Computed values

Rb2TlScCl6 (space group P4/mmm) by r²SCAN => formation energy -1.94 eV atom⁻¹
Ge3Si5 (space group Fmm2) by WC (remark: doubtful: it includes the strain energy of another functional's geometry) => formation energy 0.01 eV atom⁻¹
In₄BNP₄ (space group R3m) by PET-OMat-S+D3(BJ) (machine-learned potential) => formation energy 0.09 eV atom⁻¹
HgCd₃SeTe₃ (space group Cm) by r²SCAN => formation energy -0.50 eV atom⁻¹
InGaSb₂ (space group P4/mmm) by PET-OMat-S (machine-learned potential) => formation energy 0.08 eV atom⁻¹
C₆H₁₈B₃Cl₆N₃Ge₃ (space group R3c) by TM (remark: doubtful: it includes the strain energy of another functional's geometry) => formation energy -0.50 eV atom⁻¹
NaTi₂O₄ (space group Fd3̄m) by LAK (remark: doubtful: it includes the strain energy of another functional's geometry) => formation energy -3.07 eV atom⁻¹
Mg₂Y₃Al (space group P3̄m1) by MS2 (remark: doubtful: it includes the strain energy of another functional's geometry) => formation energy -0.26 eV atom⁻¹
Cu2Te (space group P21/c) by HSE06+D3(BJ) => formation energy -0.12 eV atom⁻¹; vs lab value: Cu2Te (hexagonal, P6/mmm): formation enthalpy -41.8 kJ/mol (298 K)
AlB₄Sb₃As₂ (space group R3m) by PET-OMat-S (machine-learned potential) => formation energy 0.32 eV atom⁻¹
Pt₄Ag₂Se₃S₃ (space group P3m1) by AM05 (remark: doubtful: it includes the strain energy of another functional's geometry) => formation energy -0.27 eV atom⁻¹
BaTiS₄ (space group C2/c) by PBEsol => formation energy -1.35 eV atom⁻¹
Fe7Mn3PdNi3 (space group P4mm) by rev-vdW-DF2 (remark: doubtful: it includes the strain energy of another functional's geometry) => formation energy 0.01 eV atom⁻¹
MgZnInAl₂ (space group I4mm) by r²SCAN => formation energy 0.02 eV atom⁻¹
Bi₆SeTe₈ (space group P3m1) by rev-vdW-DF2 => formation energy -0.24 eV atom⁻¹
MgGeAl₂In₂Se₈ (space group Cm) by r²SCAN => formation energy -0.77 eV atom⁻¹
ferric sulfide (space group P2₁/m) by LDA (remark: doubtful: it includes the strain energy of another functional's geometry) => formation energy -0.71 eV atom⁻¹
Sn₃Cl₄Br₂ (space group P3̄m1) by LDA (remark: doubtful: it includes the strain energy of another functional's geometry) => formation energy -1.08 eV atom⁻¹
In₃Al₃P₄As₂ (space group P3m1) by PET-OMat-S (machine-learned potential) => formation energy -0.36 eV atom⁻¹
RuPt₃GeSi₃ (space group R3) by LDA (remark: doubtful: it includes the strain energy of another functional's geometry) => formation energy -0.45 eV atom⁻¹
CrRh₄NiAl₂ (space group P4/mmm) by SevenNet-l3i5 (machine-learned potential) => formation energy -0.57 eV atom⁻¹
NbPt₂Se₃Te₃ (space group Cm) by PET-OMat-S (machine-learned potential) (remark: doubtful: it includes the strain energy of another functional's geometry) => formation energy -0.40 eV atom⁻¹
TaWCo₄ (space group P3̄m1) by PBEsol => formation energy -0.15 eV atom⁻¹
PbGe₂SeTe₂ (space group Immm) by PBEsol => formation energy -0.20 eV atom⁻¹
Cu₂AlGaTe₄ (space group Pc) by HSE06 => formation energy -0.47 eV atom⁻¹
Sc₃Ni₂Ag (space group P4/mmm) by r²SCAN => formation energy -0.42 eV atom⁻¹
Hf₄GaGeC₂ (space group P6̄m2) by HSE06 => formation energy -0.88 eV atom⁻¹
PdAg₂Se (space group Cmcm) by HSE06 (remark: doubtful: it includes the strain energy of another functional's geometry) => formation energy -0.26 eV atom⁻¹
Ta₂Ni₃PdAu₂ (space group I2₁2₁2₁) by SevenNet-l3i5 (machine-learned potential) => formation energy -0.23 eV atom⁻¹
ZrPdAg (space group I4mm) by r²SCAN => formation energy -0.48 eV atom⁻¹
Ba2Au5BiSb2 (space group P-4m2) by rSCAN (remark: doubtful: it includes the strain energy of another functional's geometry) => formation energy -0.46 eV atom⁻¹
Ag4Ga3 (space group I4mm) by MACE-MPA-0 (machine-learned potential) => formation energy 0.00 eV atom⁻¹